Computed values

With PET-MAD-S 1.6 (machine-learned potential), we obtain for Sc2RuIr (110) in Fm-3m, No. 225 (6.7 Å film) a specific surface energy of 2.34 J m-2. With PBEsol, we obtain for Rh4Ni5 (100) in I4/mmm, No. 139 (3.9 Å film) a specific surface energy of 2.76 J m-2. Calculations on Ti5WRu4 (101) in P4/mmm, No. 123 (9.0 Å film) with HSE12 (remark: doubtful: it includes the strain energy of another functional's geometry) yield a specific surface energy of 3.22 J m-2. Calculations on Fe6ZrGe4 (0001) in R-3m, No. 166 (13.1 Å film) with LDA (remark: not the ground state; doubtful: it includes the strain energy of another functional's geometry) yield a specific surface energy of 1.97 J m-2. With PBEsol, we obtain for Sc6IrAs2 (10-10) in P-62m, No. 189 (6.3 Å film) a specific surface energy of 1.13 J m-2. With PET-MAD-S 1.6+D3(BJ) (machine-learned potential), we obtain for the (11-20) surface of CdInAsS in R3m (8.5 Å film) a specific surface energy of 0.60 J m-2. With r²SCAN, we obtain for Hf2Ni2Zn3 (100) in C2/m, No. 12 (4.1 Å film) a specific surface energy of 2.01 J m-2. With r²SCAN, we obtain for PtAg5 (10-10) in P-62m, No. 189 (12.8 Å film) a specific surface energy of 1.07 J m-2. With r2SCAN+SOC, we obtain for Hf2RuZn (110) in P4/mmm, No. 123 (13.6 Å film) a specific surface energy of 1.94 J m-2. Calculations on CrPd2Au6 (010) in C2/m, No. 12 (6.0 Å film) with WC (remark: not the ground state; doubtful: it includes the strain energy of another functional's geometry) yield a specific surface energy of 1.68 J m-2. Calculations on CdHg2STe2 (010) in Cmc2_1, No. 36 (7.7 Å film) with PET-OMat-S (machine-learned potential) yield a specific surface energy of 0.13 J m-2. With MACE-MPA-0 (machine-learned potential), we obtain for wolframite-type NiWO4 (010) (5.6 Å film) (remark: not the ground state) a specific surface energy of 1.04 J m-2. With SevenNet-l3i5 (machine-learned potential), we obtain for GaAlAsSb (010) in Pmm2, No. 25 (10.5 Å film) a specific surface energy of 0.49 J m-2. Calculations on ordered RbCl0.8I0.2 (100) in C2/m, No. 12 (6.8 Å film) with PBEsol yield a specific surface energy of 0.31 J m-2. Calculations on the (10-10) surface of YHfCoAs2 in P63mc (10.4 Å film) with PET-OMat-S+D3(BJ) (machine-learned potential) yield a specific surface energy of 2.15 J m-2. With PBEsol, we obtain for Ba2AuP (110) in Fm-3m, No. 225 (11.0 Å film) a specific surface energy of 0.55 J m-2. Calculations on the (10-10) surface of W5Mo3 in R32 (6.1 Å film) with r²SCAN yield a specific surface energy of 3.57 J m-2. Calculations on MgSc2Ir (110) in Fm-3m, No. 225 (7.0 Å film) with r²SCAN yield a specific surface energy of 1.35 J m-2. With TM, we obtain for Cd2HgS3 (010) in Cmc2_1, No. 36 (10.8 Å film) (remark: doubtful: it includes the strain energy of another functional's geometry) a specific surface energy of 0.34 J m-2. With PBEsol, we obtain for Mg3S2Se (010) in Cc, No. 9 (6.1 Å film) a specific surface energy of 0.59 J m-2. Calculations on Ga4AlAsSb4 (010) in Cm, No. 8 (6.4 Å film) with PET-OMat-S+D3(BJ) (machine-learned potential) yield a specific surface energy of 0.71 J m-2. With LDA, we obtain for Hf2TiMoN2 (010) in Amm2, No. 38 (14.9 Å film) (remark: doubtful: it includes the strain energy of another functional's geometry) a specific surface energy of 2.83 J m-2. With r²SCAN, we obtain for ordered W0.5Mo0.5Ge2 (010) in Cmmm, No. 65 (8.2 Å film) a specific surface energy of 1.56 J m-2. With r²SCAN, we obtain for Sc4TiO4Se4 (100) in C2/m, No. 12 (19.7 Å film) a specific surface energy of 0.91 J m-2. With MEAM (force field), we obtain for the (001) surface of MnNi2 in I41/amd (16.2 Å film) a specific surface energy of 1.79 J m-2. With N12, we obtain for ZrTi2SiO8 (010) in Cmmm, No. 65 (9.7 Å film) (remark: doubtful: it includes the strain energy of another functional's geometry) a specific surface energy of 0.69 J m-2. Calculations on NpSb2 (110) in Cmce, No. 64 (4.3 Å film) with PBEsol+SOC yield a specific surface energy of 0.73 J m-2. With PBEsol, we obtain for MnRu2Sn (110) in Fm-3m, No. 225 (6.5 Å film) (remark: not the ground state) a specific surface energy of 2.07 J m-2. With MACE-MPA-0 (machine-learned potential), we obtain for ZrNi2Cu (100) in I4/mmm, No. 139 (3.8 Å film) a specific surface energy of 1.70 J m-2. Calculations on Pb3SSeTe (010) in P2_1/m, No. 11 (8.7 Å film) with HSE06 yield a specific surface energy of 0.22 J m-2. Calculations on Pt2AgB (100) in P2_1/m, No. 11 (11.2 Å film) with AM05 (remark: doubtful: it includes the strain energy of another functional's geometry) yield a specific surface energy of 1.74 J m-2. Calculations on CrCo3 (0001) in P6_3/mmc, No. 194 (7.8 Å film) with MEAM (force field) yield a specific surface energy of 1.84 J m-2.